Task: estimate the DFT (r2SCAN) result for 66.7SiO2-20Li2O-13.3B2O3 glass (mol%) (remark: a learned potential made the glass).
Answer: DC dielectric constant 5.22

Q: What does DFT (r2SCAN) give for amorphous Si95Ba5 oxide (remark: a learned potential made the glass)?
A: The DC dielectric constant is 4.60.

Q: What does DFT (r2SCAN) give for 77La2O3-23ZrO2 glass (mol%) (remark: a learned potential made the glass)?
A: The DC dielectric constant is 28.9.

Q: What does DFT (r2SCAN) give for 66.7TiO2-25.8SiO2-7.5Ta2O5 glass (mol%) (remark: a learned potential made the glass)?
A: The DC dielectric constant is 16.7.